We ran HSE06+D3 on SbNS2Cl6 [Immm, no. 71] (at 1 GPa) and found that its maximum first-shell S–neighbour separation r_max is 1.474 angstrom and its change in cell volume is -7.943 %. We ran HSE06 on Au2ZnSiS4 [Pmn21, no. 31] (-2.4% biaxial strain in the (001) plane) and found that its maximum first-shell S–neighbour separation r_max is 2.512 angstrom. We ran PBEsol on InGaSTe [Pm] (+2% biaxial strain in the (001) plane) and found that its maximum first-shell S–neighbour separation r_max is 2.573 angstrom and its lattice strain perpendicular to the (001) planes is -0.900 %. We ran HSE06+D3 on SeS [P1, no. 1] and found that its maximum first-shell S–neighbour separation r_max is 2.208 angstrom. We ran r²SCAN on AgSO4 [P-1, no. 2] and found that its maximum first-shell S–neighbour separation r_max is 1.492 angstrom. When HfZrS2Se2 [Cm, no. 8] (+1% uniaxial strain along [010]) is calculated with HSE06+D3, the maximum first-shell S–neighbour separation r_max is 2.560 angstrom and the average strain perpendicular to the loading direction is -0.158 %. When chalcostibite CuSbS2 [Pnma] (+1.2% biaxial strain in the (100) plane) is calculated with r²SCAN, the maximum first-shell S–neighbour separation r_max is 2.431 angstrom and the lattice strain perpendicular to the (100) planes is -0.456 %. We ran r²SCAN on GaAlS2Se [Cm, no. 8] (+1.2% uniaxial strain along [010]) and found that its maximum first-shell S–neighbour separation r_max is 2.328 angstrom and its average strain perpendicular to the loading direction is -0.235 %. We ran r²SCAN+D3(BJ) on InGaS3 [Cmc21] (-3% uniaxial strain along [100]) and found that its maximum first-shell S–neighbour separation r_max is 2.651 angstrom and its average strain perpendicular to the loading direction is 0.951 %. We ran r²SCAN on AgBi3S6 [P-1, no. 2] (-1.6% uniaxial strain along [010]) and found that its maximum first-shell S–neighbour separation r_max is 3.042 angstrom and its average strain perpendicular to the loading direction is 0.799 %. When PbSnSSe [P2/m, no. 10] (-1.6% biaxial strain in the (010) plane) is calculated with r²SCAN, the maximum first-shell S–neighbour separation r_max is 3.029 angstrom and the lattice strain perpendicular to the (010) planes is 1.370 %. We ran r²SCAN on Sc2S2Te [Immm] (+4.5% biaxial strain in the (100) plane) and found that its maximum first-shell S–neighbour separation r_max is 2.692 angstrom and its lattice strain perpendicular to the (100) planes is -2.100 %. When Rb2PdS2 [Immm, no. 71] is calculated with r²SCAN, the maximum first-shell S–neighbour separation r_max is 2.390 angstrom. When Ag2AlAsS4 [P1, no. 1] is calculated with PBEsol, the maximum first-shell S–neighbour separation r_max is 2.646 angstrom. When enargite-type Cu3PS4 (-0.5% biaxial strain in the (010) plane) is calculated with r²SCAN, the maximum first-shell S–neighbour separation r_max is 2.315 angstrom and the lattice strain perpendicular to the (010) planes is 0.439 %. When SbSBr [C2/m, no. 12] (at 2 GPa) is calculated with HSE06+D3, the maximum first-shell S–neighbour separation r_max is 2.618 angstrom and the change in cell volume is -9.767 %. We ran r²SCAN on Zn5Se3STe [Cm] (+2% biaxial strain in the (001) plane) and found that its maximum first-shell S–neighbour separation r_max is 2.405 angstrom and its lattice strain perpendicular to the (001) planes is -2.195 %. When Y6Ge3Se2S [C2/m, no. 12] (+1.5% biaxial strain in the (001) plane) is calculated with r²SCAN, the maximum first-shell S–neighbour separation r_max is 2.948 angstrom and the lattice strain perpendicular to the (001) planes is -1.081 %. We ran r²SCAN+D3(BJ) on Nb2TiSnS8 [P-1, no. 2] (+3% uniaxial strain along [001]) and found that its maximum first-shell S–neighbour separation r_max is 2.594 angstrom and its average strain perpendicular to the loading direction is -0.581 %. We ran r²SCAN on ordered HgSe0.75S0.25 [Amm2, no. 38] (at 1 GPa) and found that its maximum first-shell S–neighbour separation r_max is 2.629 angstrom and its change in cell volume is -2.071 %. We ran r²SCAN+D3(BJ) on Mo3S3Se2Te [Cm, no. 8] (+0.75% biaxial strain in the (001) plane) and found that its maximum first-shell S–neighbour separation r_max is 2.422 angstrom and its lattice strain perpendicular to the (001) planes is -0.485 %. We ran r²SCAN+D3(BJ) on Sr2H4SeS3 [Cm] (-1% uniaxial strain along [001]) and found that its maximum first-shell S–neighbour separation r_max is 1.342 angstrom and its average strain perpendicular to the loading direction is 0.357 %. We ran r²SCAN on PbCd2S3 [Imm2, no. 44] and found that its maximum first-shell S–neighbour separation r_max is 2.804 angstrom. When TeS2 [C2, no. 5] (at 2 GPa) is calculated with r²SCAN+rVV10, the maximum first-shell S–neighbour separation r_max is 2.075 angstrom and the change in cell volume is -9.630 %. We ran r²SCAN on CuAg2C3N3S3 [Cm] (+1.2% biaxial strain in the (001) plane) and found that its maximum first-shell S–neighbour separation r_max is 1.660 angstrom and its lattice strain perpendicular to the (001) planes is -0.545 %. We ran HSE06 on CsMgAgS2 [Cmme, no. 67] (+3% biaxial strain in the (010) plane) and found that its maximum first-shell S–neighbour separation r_max is 2.483 angstrom and its lattice strain perpendicular to the (010) planes is -1.702 %. We ran r²SCAN on Ag2B2TeS2Se [C2, no. 5] (+1.2% biaxial strain in the (001) plane) and found that its maximum first-shell S–neighbour separation r_max is 1.938 angstrom and its lattice strain perpendicular to the (001) planes is -1.085 %. When Ag2In2SeS3 [C2, no. 5] (+0.5% biaxial strain in the (001) plane) is calculated with HSE06, the maximum first-shell S–neighbour separation r_max is 2.591 angstrom and the lattice strain perpendicular to the (001) planes is -0.615 %. When ottemannite (Sn2S3) [Pnma] (+1.5% uniaxial strain along [010]) is calculated with HSE06, the maximum first-shell S–neighbour separation r_max is 2.684 angstrom and the average strain perpendicular to the loading direction is -0.793 %. We ran r²SCAN on marcasite FeS2 (at 4 GPa) and found that its maximum first-shell S–neighbour separation r_max is 2.230 angstrom and its change in cell volume is -2.383 %. When orthorhombic SiS2 [Ibam, no. 72] (-0.5% uniaxial strain along [100]) is calculated with HSE06+D3, the maximum first-shell S–neighbour separation r_max is 2.125 angstrom and the average strain perpendicular to the loading direction is 0.137 %. When La3AuS6 [P-1] (-3.6% biaxial strain in the (001) plane) is calculated with HSE06, the maximum first-shell S–neighbour separation r_max is 2.921 angstrom and the lattice strain perpendicular to the (001) planes is 4.648 %.